Crystal & Space group & System & Method & Remark & Result \\
\hline
zinc blende Si$_{0.5}$Ge$_{0.5}$ & - & Sn$_\text{Ge}$, atomically ordered alloy, global-minimum geometry for each charge state q & hybrid DFT (HSE06) & the same atoms are lower as another defect; not checked against measurements & ΔE^f (q = 0, hydrostatic, ΔV/V$_{0}$ = -1.5%) 85 meV; ΔE^f (q = 0, hydrostatic, ΔV/V$_{0}$ = +1.5%) -82 meV; change in defect formation energy at -2% biaxial strain in the (001) plane for charge state 0 146 meV; change in defect formation energy at +2% biaxial strain in the (001) plane for charge state 0 -141 meV; change in defect formation energy at -1% strain under uniaxial stress along [110], charge state 0 35 meV; change in defect formation energy at +1% strain under uniaxial stress along [110], charge state 0 -34 meV \\
polar orthorhombic HfO$_{2}$ & #29 & V$_\text{Hf}$–H$_\text{i}$ complex, energetically preferred configuration in each charge state & hybrid DFT (HSE06) & not checked against measurements & change in charged-state formation energy at E$_{F}$ = VBM, q = -1, hydrostatic ΔV/V = -1.5% 94 meV; change in charged-state formation energy at E$_{F}$ = VBM, q = -1, hydrostatic ΔV/V = +1.5% -104 meV; formation enthalpy change of the defect in charge state -1 with -2% equibiaxial strain in the (001) plane, Fermi energy at the valence-band edge -104 meV; formation enthalpy change of the defect in charge state -1 with +2% equibiaxial strain in the (001) plane, Fermi energy at the valence-band edge -76 meV; change in defect formation energy at -1% strain under uniaxial stress along [100], charge state -1, Fermi level at the VBM -70 meV; change in defect formation energy at +1% strain under uniaxial stress along [100], charge state -1, Fermi level at the VBM 56 meV \\
baddeleyite (ZrO$_{2}$) & - & C$_\text{O}$, energetically preferred configuration in each charge state & hybrid DFT (HSE06) & not checked against measurements & change in charged-state formation energy at E$_{F}$ = VBM, q = -2, hydrostatic ΔV/V = -1.5% 161 meV; change in charged-state formation energy at E$_{F}$ = VBM, q = -2, hydrostatic ΔV/V = +1.5% -116 meV; formation enthalpy change of the defect in charge state -2 with -2% equibiaxial strain in the (001) plane, Fermi energy at the valence-band edge 441 meV; formation enthalpy change of the defect in charge state -2 with +2% equibiaxial strain in the (001) plane, Fermi energy at the valence-band edge -301 meV; change in defect formation energy at -1% strain under uniaxial stress along [100], charge state -2, Fermi level at the VBM 124 meV; change in defect formation energy at +1% strain under uniaxial stress along [100], charge state -2, Fermi level at the VBM -116 meV \\
4H-SiC & - & As$_\text{Si}$–F$_\text{C}$ complex, energetically preferred configuration in each charge state & hybrid DFT (HSE06) & not checked against measurements & change in charged-state formation energy at E$_{F}$ = VBM, q = +1, hydrostatic ΔV/V = -1.5% 191 meV; change in charged-state formation energy at E$_{F}$ = VBM, q = +1, hydrostatic ΔV/V = +1.5% -190 meV; formation enthalpy change of the defect in charge state +1 with +2% equibiaxial strain in the (001) plane, Fermi energy at the valence-band edge -485 meV; formation energy at -1% strain under [100] uniaxial stress relative to the unstrained crystal, charge state +1, energetically most favourable orientation, Fermi level at the valence band maximum 140 meV; formation energy at +1% strain under [100] uniaxial stress relative to the unstrained crystal, charge state +1, energetically most favourable orientation, Fermi level at the valence band maximum -95 meV \\
Si & - & Al$_\text{Si}$–C$_\text{i}$ complex, energetically preferred configuration in each charge state & hybrid DFT (HSE06) & - & ΔE^f (q = 0, hydrostatic, ΔV/V$_{0}$ = -1.5%) 105 meV; ΔE^f (q = 0, hydrostatic, ΔV/V$_{0}$ = +1.5%) -104 meV; ΔE$_{f}$ at -2% biaxial strain in the (001) plane, lowest-energy defect orientation, q = 0 -130 meV; ΔE$_{f}$ at +2% biaxial strain in the (001) plane, lowest-energy defect orientation, q = 0 -338 meV; formation enthalpy change of the defect in charge state 0 with uniaxial loading along [110] to -1% strain, preferred orientation -104 meV; formation enthalpy change of the defect in charge state 0 with uniaxial loading along [110] to +1% strain, preferred orientation -80 meV \\
ordered Hf$_{0.5}$Zr$_{0.5}$O$_{2}$ & #7 & N$_\text{i}$, atomically ordered alloy, global-minimum geometry for each charge state q & hybrid DFT (HSE06) & not checked against measurements & change in charged-state formation energy at E$_{F}$ = VBM, q = -1, hydrostatic ΔV/V = -1.5% 104 meV; change in charged-state formation energy at E$_{F}$ = VBM, q = -1, hydrostatic ΔV/V = +1.5% -95 meV; formation enthalpy change of the defect in charge state -1 with -2% equibiaxial strain in the (001) plane, Fermi energy at the valence-band edge 76 meV; formation enthalpy change of the defect in charge state -1 with +2% equibiaxial strain in the (001) plane, Fermi energy at the valence-band edge -77 meV; change in defect formation energy at -1% strain under uniaxial stress along [100], charge state -1, Fermi level at the VBM 0 meV; change in defect formation energy at +1% strain under uniaxial stress along [100], charge state -1, Fermi level at the VBM -3 meV \\
C & #227 & Os$_\text{C}$, energetically preferred configuration in each charge state & hybrid DFT (HSE06) & - & ΔE^f (q = 0, hydrostatic, ΔV/V$_{0}$ = -1.5%) 608 meV; ΔE^f (q = 0, hydrostatic, ΔV/V$_{0}$ = +1.5%) -592 meV; ΔE$_{f}$ at -2% biaxial strain in the (001) plane, lowest-energy defect orientation, q = 0 1448 meV; ΔE$_{f}$ at +2% biaxial strain in the (001) plane, lowest-energy defect orientation, q = 0 -1367 meV; formation enthalpy change of the defect in charge state 0 with uniaxial loading along [110] to -1% strain, preferred orientation 352 meV; formation enthalpy change of the defect in charge state 0 with uniaxial loading along [110] to +1% strain, preferred orientation -344 meV \\
alpha-quartz SiO$_{2}$ & - & H$_\text{i}$–O$_\text{i}$ complex, energetically preferred configuration in each charge state & hybrid DFT (HSE06) & not checked against measurements & change in charged-state formation energy at E$_{F}$ = VBM, q = -1, hydrostatic ΔV/V = -1.5% 66 meV; change in charged-state formation energy at E$_{F}$ = VBM, q = -1, hydrostatic ΔV/V = +1.5% -62 meV; formation enthalpy change of the defect in charge state -1 with -2% equibiaxial strain in the (001) plane, Fermi energy at the valence-band edge 160 meV; formation enthalpy change of the defect in charge state -1 with +2% equibiaxial strain in the (001) plane, Fermi energy at the valence-band edge -126 meV; formation energy at -1% strain under [100] uniaxial stress relative to the unstrained crystal, charge state -1, energetically most favourable orientation, Fermi level at the valence band maximum 8 meV; formation energy at +1% strain under [100] uniaxial stress relative to the unstrained crystal, charge state -1, energetically most favourable orientation, Fermi level at the valence band maximum -60 meV \\
wurtzite GaN & P63mc & Pd on Ga's site, in its lowest form at each charge & hybrid DFT (HSE06) & a doubtful electronic state; not checked against measurements & change in charged-state formation energy at E$_{F}$ = VBM, q = -1, hydrostatic ΔV/V = -1.5% 124 meV; change in charged-state formation energy at E$_{F}$ = VBM, q = -1, hydrostatic ΔV/V = +1.5% -121 meV; formation enthalpy change of the defect in charge state -1 with +2% equibiaxial strain in the (001) plane, Fermi energy at the valence-band edge -395 meV; formation energy at -1% strain under [100] uniaxial stress relative to the unstrained crystal, charge state -1, energetically most favourable orientation, Fermi level at the valence band maximum -32 meV; formation energy at +1% strain under [100] uniaxial stress relative to the unstrained crystal, charge state -1, energetically most favourable orientation, Fermi level at the valence band maximum -117 meV \\
C54-TiSi$_{2}$ & - & Zr$_\text{Ti}$ & DFT-PBEsol & not checked against measurements & hydrostatic strain-induced shift in formation energy at ΔV/V = -1.5% 112 meV; hydrostatic strain-induced shift in formation energy at ΔV/V = +1.5% -107 meV; change in defect formation energy at -2% biaxial strain in the (001) plane 255 meV; change in defect formation energy at +2% biaxial strain in the (001) plane -217 meV; ΔE^f (σ ∥ [100], ε = -1%) 58 meV; ΔE^f (σ ∥ [100], ε = +1%) -55 meV \\
θ-Al$_{2}$O$_{3}$ & #12 & F$_\text{O}$–N$_\text{O}$ complex, energetically preferred configuration in each charge state & hybrid DFT (HSE06) & the supercell may bias an open shell's anisotropy; not checked against measurements & change in charged-state formation energy at E$_{F}$ = VBM, q = +1, hydrostatic ΔV/V = -1.5% 79 meV; change in charged-state formation energy at E$_{F}$ = VBM, q = +1, hydrostatic ΔV/V = +1.5% -81 meV; formation enthalpy change of the defect in charge state +1 with -2% equibiaxial strain in the (001) plane, Fermi energy at the valence-band edge 208 meV; formation enthalpy change of the defect in charge state +1 with +2% equibiaxial strain in the (001) plane, Fermi energy at the valence-band edge -243 meV; change in defect formation energy at -1% strain under uniaxial stress along [100], charge state +1, Fermi level at the VBM 18 meV; change in defect formation energy at +1% strain under uniaxial stress along [100], charge state +1, Fermi level at the VBM -21 meV \\
hexagonal La$_{2}$O$_{3}$ & #164 & Sn$_\text{La}$, energetically preferred configuration in each charge state & hybrid DFT (HSE06) & not checked against measurements & change in charged-state formation energy at E$_{F}$ = VBM, q = -1, hydrostatic ΔV/V = -1.5% 20 meV; change in charged-state formation energy at E$_{F}$ = VBM, q = -1, hydrostatic ΔV/V = +1.5% -33 meV; formation enthalpy change of the defect in charge state -1 with -2% equibiaxial strain in the (001) plane, Fermi energy at the valence-band edge 1 meV; formation enthalpy change of the defect in charge state -1 with +2% equibiaxial strain in the (001) plane, Fermi energy at the valence-band edge -176 meV; formation energy at -1% strain under [100] uniaxial stress relative to the unstrained crystal, charge state -1, energetically most favourable orientation, Fermi level at the valence band maximum -32 meV; formation energy at +1% strain under [100] uniaxial stress relative to the unstrained crystal, charge state -1, energetically most favourable orientation, Fermi level at the valence band maximum -21 meV \\
beta-Ga$_{2}$O$_{3}$ & - & Pt$_\text{Ga}$, energetically preferred configuration in each charge state & hybrid DFT (HSE06) & not checked against measurements & change in charged-state formation energy at E$_{F}$ = VBM, q = +1, hydrostatic ΔV/V = -1.5% 46 meV; change in charged-state formation energy at E$_{F}$ = VBM, q = +1, hydrostatic ΔV/V = +1.5% -44 meV; formation enthalpy change of the defect in charge state +1 with -2% equibiaxial strain in the (001) plane, Fermi energy at the valence-band edge 88 meV; formation enthalpy change of the defect in charge state +1 with +2% equibiaxial strain in the (001) plane, Fermi energy at the valence-band edge 3 meV; change in defect formation energy at -1% strain under uniaxial stress along [100], charge state +1, Fermi level at the VBM -1 meV; change in defect formation energy at +1% strain under uniaxial stress along [100], charge state +1, Fermi level at the VBM 4 meV \\